First-principles data

We ran PET-OMat-S (machine-learned potential) on IrAu3 [Pm-3m] and found that its min. optical phonon freq. at Γ (imag. as negative) is 89.23 cm⁻¹.